{"formula": "zincblende aluminum nitride", "case": "Ru-on-Al substitution (Ru_Al), 12.5% Ru", "xc": "PBEsol", "net spin magnetic moment per cell [μB]": 0.998, "maximum spin magnetic moment on a single atom [μB]": 0.453}
{"formula": "Sn6Ge3Si", "sg": "Cm", "case": "neutral Sn vacancy (V_Sn) (site 2 of 6), 30-atom cell", "xc": "HSE06", "electronic density of states near the Fermi level (within about 0.4 eV) [states/eV per atom]": 0.212}
{"formula": "copper diphosphide (CuP2)", "sg": "P2_1/c", "case": "(001) slab, 6.9 Å film", "xc": "r2SCAN", "mean nearest-neighbor separation [Å]": 2.191, "height difference between the highest and lowest nuclei in the film [Å]": 5.900, "minimum distance between any two atoms [Å]": 2.128}
{"formula": "K2ZnTe2", "sg": "C2/c", "case": "neutral Te vacancy (V_Te), 30-atom cell, from the pure elements", "xc": "BLYP", "remark": "doubtful: it includes the strain energy of another functional's geometry", "ΔE_f [eV]": 2.2}
{"formula": "NbW6Mo", "sg": "Cmmm", "xc": "r2SCAN+SOC", "electronic density of states near the Fermi level (within about 0.4 eV) [states/eV per atom]": 0.375}
{"formula": "LaH2I", "sg": "P-3m1", "xc": "PET-OMat-S+D3(BJ) (machine-learned potential)", "isotropic shear modulus μ (Hill approximation) [GPa]": 19.78, "Hill Young's modulus E_H [GPa]": 49.71, "c11 [GPa]": 97.73, "c12 [GPa]": 27.35, "c13 [GPa]": 9.52, "c33 [GPa]": 45.65}
{"formula": "Nb3CoC4", "sg": "Pm-3m", "xc": "PBEsol", "electronic density of states near the Fermi level (within about 0.4 eV) [states/eV per atom]": 0.491, "spin polarization near the Fermi level [%]": -6.00, "isotropic shear modulus μ (Hill approximation) [GPa]": 179.7, "Hill Young's modulus E_H [GPa]": 451.6, "highest Gamma-point phonon wavenumber of the calculated cell [cm⁻¹]": 637.7, "maximum spin magnetic moment on a single atom [μB]": 0.273}
{"formula": "La3Ni7Cu2(100) slab", "sg": "C2/m", "case": "4.1 Å film", "xc": "r2SCAN+rVV10", "specific surface energy [J/m^2]": 1.6}
{"formula": "Nb5Se4", "sg": "I4/m", "case": "Br-on-Se substitution (Br_Se), 1 in 12", "xc": "OFR2", "remark": "doubtful: it includes the strain energy of another functional's geometry", "substitution energy [eV]": 1.4}
{"formula": "VMo3", "sg": "Immm", "case": "(010) surface, 6.5 Å film", "xc": "LDA", "remark": "doubtful", "electronic density of states near the Fermi level (within about 0.2 eV) [states/eV per atom]": 1.207}
{"formula": "CeNi2Al3", "sg": "P6/mmm", "xc": "optB88-vdW", "electronic density of states near the Fermi level (within about 0.4 eV) [states/eV per atom]": 1.624}
{"formula": "Ta2W3S8Se2", "sg": "Cm", "case": "nanosheet, 1 layer", "xc": "LDA", "conduction band minimum below the vacuum level [eV]": 5.7}
{"formula": "Sr5Au4Ge", "sg": "P4/mmm", "case": "(110) surface, 10.6 Å film", "xc": "r2SCAN", "specific surface energy [J/m^2]": 0.6}
{"formula": "Zr3Te", "case": "thin film exposing the (110) face, about 10 Å thick, with S for the outermost Te", "xc": "HISS", "electronic density of states near the Fermi level (within about 0.2 eV) [states/eV per atom]": 0.723}
{"formula": "Nb2Te(110) slab", "sg": "C2/m", "case": "10.2 Å film", "xc": "PBEsol", "work function Φ [eV]": 3.8}
{"formula": "FeIrGa", "sg": "P-62m", "case": "neutral Ir on the Ga site (Ir_Ga), 27-atom cell, from the pure elements", "xc": "r2SCAN+rVV10", "remark": "doubtful: it includes the strain energy of another functional's geometry", "ΔE_f [eV]": 1.0}